Computed values

Within rVV10, C16H10ZnN4O2 (P-1) (+2.4% uniaxial strain along [100]) (remark: doubtful: the cell isn't fully relaxed) is found to have a volume of 10 Å³ per atom.
Within MACE-MPA-0 (machine-learned potential), LaAgZn₂ (Fm3̄m, No. 225) is found to have a shear modulus (Hill average) of 15.74 GPa, a Young's modulus (Hill average) of 43.59 GPa, an elastic constant C11 of 83.49 GPa, an elastic constant C12 of 52.45 GPa, an elastic constant C44 of 15.89 GPa and a Poisson's ratio (Hill average) of 0.384.